Calculated properties

HSE06 run on As2Se3 (space group C2/m), Mg on As's site, on the 4i site with 6 Se neighbours at a mean 2.68 Å finished: shortest Mg–Se bond length, q = +1 = 2.63 Å, Mg dopant offset from the lattice site at q = +1 = 0.36 Å, shortest Mg–Se bond length, q = -1 = 2.66 Å, Mg dopant offset from the lattice site at q = -1 = 0.12 Å